First-principles data

Task: estimate the PBEsol result for PbBiBa2O6 (space group C2/m).
Answer: formation enthalpy -1.89 eV per atom